1. MgAu2ZnGa (P3m1): hybrid DFT (HSE06) (remark: without LO-TO splitting) highest phonon wavenumber at q = 0 (without LO–TO splitting) 273 cm^-1
2. rhombohedral BaTiO3 (R3m), +1.5% uniaxial strain along [11-20]: DFT-LDA strain energy 1.885 meV/atom, uniaxial normal stress (compression negative) 3.311 GPa
3. LuAl₂N₃ (Imm2, #44): DFT (PBEsol) static ε_r 10.2
4. CaTiPt₂Al (I4̄m2, #119): DFT-LDA V/N 18.5 Å3/atom
5. TaCo₂Al (Fm3̄m, #225), -0.75% uniaxial strain along [110]: mBEEF V/N 12.7 Å3/atom
6. Ge₃Si₂C (I4̄m2, #119): MVS D(E) averaged from about 0.2 eV below to about 0.2 eV above E_F 0.014 states/eV per atom
7. TaCo₂P₂ (P3̄m1, #164): PET-OMat-S (machine-learned potential) shear modulus (VRH average) 87.49 GPa, Hill Young's modulus E_H 228.6 GPa, C11 294.2 GPa, C12 144.6 GPa, C13 142.9 GPa, C33 326.9 GPa
8. Ni₂SnSb (P6̄m2, #187): PET-OMat-S (machine-learned potential) formation energy -0.28 eV/atom